rhombohedral LaNiPtSi (space group R3m) / PET-OMat-S (machine-learned potential) / formation energy: -0.8 eV atom⁻¹
tetragonal Ca2La4Pd3Pt3 (space group I4/mmm) / r2SCAN+SOC / calculated band-gap energy: 0.0 eV
rhombohedral GeIn2S (space group R-3m) / PET-OMat-S (machine-learned potential) / Voigt–Reuss–Hill shear modulus: 19.51 GPa / modulus of elasticity (Hill average): 52.00 GPa / elastic tensor component C11: 75.81 GPa / elastic tensor component C12: 42.90 GPa / elastic tensor component C13: 34.34 GPa / elastic tensor component C33: 90.95 GPa
Al4GaAs5 (space group Imm2) / GFN1-xTB (tight binding) (remark: without LO-TO splitting) / highest optical phonon frequency at Γ: 352 cm⁻¹
trigonal I6Pb2Zn (space group P-31m), in the Pb2CdI6 lattice / r2SCAN+D3(BJ) / lowest zone-center optical phonon frequency (negative if imaginary): 10.73 cm⁻¹
orthorhombic AlAsGaSb (space group Pmm2), external pressure of 4.5 GPa / DFT-LDA / atomic volume: 24 Å3/atom
LaCuAl2Ga (space group I4mm), +3% biaxial strain in the (001) plane, other dimensions held / r2SCAN+SOC / electronic DOS in a window of about ±0.2 eV centered on the Fermi energy: 0.292 states/eV per atom / ΔE vs. the undeformed cell: 19.82 meV per atom / mean in-plane stress σ∥ (positive = tensile): 5.138 GPa
rutile O2V, (110) in-plane biaxial strain of +0.75% / SevenNet-0 (machine-learned potential) (remark: without LO-TO splitting) / highest optical phonon frequency at Γ: 575 cm⁻¹ [measured: unstrained O2V (low-temperature phase, P21/c): highest zone-centre phonon 710 cm⁻¹ (infrared-active, E perpendicular to a_m, infrared spectroscopy)]